Relaxed structures from a DFT study of the reaction H(g) + CH3* → CH4(g) (abstraction by a radical) at a surface C atom on otherwise H-covered diamond(111)

They can include metastable forms and reference structures, such as a clean host or a free molecule. Learned potentials proposed many of the starting structures, and made any amorphous part.

A slab (C97H35, net moment 1 μB), relaxed in r2SCAN+rVV10 with the first 48 atoms held:
132
Lattice="10.0618 0 0 -5.0309 8.7138 0 0 0 22.5" pbc="T T F"
H 1.258 0.726 6
H 3.773 0.726 6
H 6.289 0.726 6
H 8.804 0.726 6
H 0 2.905 6
H 2.515 2.905 6
H 5.031 2.905 6
H 7.546 2.905 6
H -1.258 5.083 6
H 1.258 5.083 6
H 3.773 5.083 6
H 6.289 5.083 6
H -2.515 7.261 6
H 0 7.261 6
H 2.515 7.261 6
H 5.031 7.261 6
C 1.258 0.726 7.08
C 3.773 0.726 7.08
C 6.289 0.726 7.08
C 8.804 0.726 7.08
C 0 2.905 7.08
C 2.515 2.905 7.08
C 5.031 2.905 7.08
C 7.546 2.905 7.08
C -1.258 5.083 7.08
C 1.258 5.083 7.08
C 3.773 5.083 7.08
C 6.289 5.083 7.08
C -2.515 7.261 7.08
C 0 7.261 7.08
C 2.515 7.261 7.08
C 5.031 7.261 7.08
C 0 0 7.593
C 2.515 0 7.593
C 5.031 0 7.593
C 7.546 0 7.593
C -1.258 2.179 7.593
C 1.258 2.179 7.593
C 3.773 2.179 7.593
C 6.289 2.179 7.593
C -2.515 4.357 7.593
C 0 4.357 7.593
C 2.515 4.357 7.593
C 5.031 4.357 7.593
C -3.773 6.535 7.593
C -1.258 6.535 7.593
C 1.258 6.535 7.593
C 3.773 6.535 7.593
C 0 0 9.132
C 2.515 0.002 9.136
C 5.031 0 9.132
C 7.546 0 9.133
C -1.258 2.178 9.132
C 1.259 2.179 9.139
C 3.772 2.179 9.139
C 6.289 2.178 9.132
C -2.515 4.357 9.13
C 0.001 4.356 9.135
C 2.515 4.356 9.139
C 5.03 4.356 9.136
C -3.773 6.535 9.13
C -1.258 6.535 9.13
C 1.258 6.535 9.132
C 3.773 6.535 9.132
C 0 1.452 9.646
C 5.031 1.452 9.646
C 7.546 1.452 9.644
C -1.258 3.631 9.642
C 6.289 3.631 9.642
C -2.515 5.809 9.642
C -0.001 5.81 9.642
C 2.516 5.809 9.646
C 5.032 5.81 9.642
C -3.773 7.987 9.642
C -1.258 7.987 9.642
C 1.258 7.988 9.644
C 3.773 7.988 9.644
C 2.515 1.456 9.657
C 1.261 3.629 9.657
C 3.77 3.629 9.657
C -0.002 1.451 11.193
C 2.515 1.451 11.214
C 5.033 1.451 11.193
C 7.546 1.452 11.191
C -1.261 3.632 11.185
C 1.256 3.632 11.214
C 3.775 3.632 11.214
C 6.292 3.632 11.185
C -2.515 5.809 11.189
C -0.002 5.811 11.185
C 2.515 5.812 11.193
C 5.033 5.811 11.185
C -3.774 7.985 11.185
C -1.257 7.985 11.185
C 1.258 7.988 11.191
C 3.773 7.988 11.191
C 1.253 0.716 11.68
C 3.778 0.716 11.68
C 6.29 0.726 11.679
C 8.803 0.726 11.679
C -0.011 2.906 11.68
C 5.042 2.906 11.68
C 7.546 2.906 11.674
C -1.258 5.084 11.674
C 1.251 5.092 11.68
C 3.78 5.092 11.68
C 6.289 5.083 11.674
C -2.515 7.261 11.674
C -0.002 7.261 11.674
C 2.516 7.263 11.678
C 5.032 7.261 11.674
C 2.515 2.905 11.752
H 1.235 0.677 12.779
H 3.796 0.678 12.779
H 6.29 0.725 12.783
H 8.802 0.725 12.783
H -0.053 2.909 12.779
H 5.085 2.909 12.779
H 7.546 2.91 12.779
H -1.256 5.082 12.778
H 1.227 5.127 12.779
H 3.804 5.127 12.779
H 6.287 5.082 12.778
H -2.516 7.263 12.778
H -0.005 7.259 12.779
H 2.516 7.263 12.783
H 5.036 7.259 12.779
C 2.515 2.905 13.297
H 1.647 2.395 13.706
H 3.391 2.407 13.707
H 2.508 3.912 13.707
H 2.439 2.874 16.254
